Formula	Symmetry	System	Functional	Remark	Result
Sr₂SeH₂	I4/mmm	strained +6.75% in shear between [110] and [001]	GGA-PBEsol	-	energy relative to the unstrained structure 5.301 meV atom⁻¹; shear stress 1.335 GPa
wurtzite cadmium telluride	P6₃mc	at 4 GPa	HSE	-	minimum optical phonon frequency ω_min at the Γ point (imaginary modes negative) 22.96 1/cm
Mo₂Al₃	Fdd2	-	HSE	doubtful: it includes the strain energy of another functional's geometry	ΔH_f -0.12 eV atom⁻¹
Rb₂Li₂CaZnSe₄	C222	-	DD-PBE0	-	calculated E_g^dir 3.987 eV
Cd₃Zn₃S₂Se₄	P3m1	+1.6% uniaxial deformation along [11̄00], cell otherwise fixed	GGA-PBEsol	-	energy relative to the unstrained structure 1.607 meV atom⁻¹; σ_uniaxial (tensile > 0) 1.329 GPa
ordered NaIn₀.₅Ga₀.₅H₂	Amm2	-	LDA	-	ΔH_f -0.15 eV atom⁻¹
Rb2K2SrCa3Sb4	Fmm2	-	r²SCAN	-	average bond length from Sr to its 4 closest atoms 3.260 Å
RbRhSe₂	R3m	-	PET-OMAD-S (machine-learned potential)	-	second-order elastic constant C44 26.33 GPa; Poisson's ratio from the Hill-averaged bulk and shear moduli 0.290; longitudinal wave velocity of the polycrystalline aggregate 3.949 km s⁻¹; v_t (polycrystal) 2.149 km s⁻¹; θ_D from the mean sound velocity 249.5 K